crystal	symmetry	theory	result
Ca2Fe2Ni15	R-3m	r²SCAN	states at the Fermi level 0.86 per eV per atom
Chevrel phase LiMo6Se8	-	r²SCAN	mean Bader charge (Li) 0.92 e; mean Bader charge (Mo) 0.86 e; mean Bader charge (Se) -0.76 e